GGA-PBEsol gives Co-site Al (Al$_{\mathrm{Co}}$) in CoNi$_3$Si$_4$ [Pm, no. 6] (biaxially strained by +2% in the ordered crystal's own (100) plane, 1 out of 4) a density of states within about 0.4 eV of the Fermi level of 0.326 states/eV per atom.